Computed values

Within LAK on r2SCAN geometries, a Ga atom (bonded to 4 O; 3.26 Å from the defect) at interstitial H (charge +1; as a hydroxyl; nearest metals In at 2.3 Å, Zn at 2.4 Å, Zn at 2.4 Å, Ga at 2.7 Å and In at 2.8 Å) in a-InGaZnO4 model prepared by cooling at 3 K/ps (remark: such values missed their lab check; a learned potential made the glass; includes a lasting rearrangement of the glass) is found to have a ⁷¹Ga quadrupole coupling C_Q (eQV_zz/h) of 20.5 MHz.